ωB97M-V/SMD//B3LYP-D4 with no outer waters run on [AuCl3]2− in water, trigonal planar, singlet finished: smallest WBI between Au and a bonded Cl atom = 0.26, max. WBI(Au–Cl) = 0.27